{"compound": "perovskite SrTiO3 with 4 Ca for Sr in 8 formula units", "system": "one quasi-random cell, (001) film at 0% biaxial strain, space group Pm", "method": "r²SCAN+rVV10", "remark": "not checked against measurements; for one orientation of the dopants", "mean in-plane stress (positive if tensile) [GPa]": -0.6}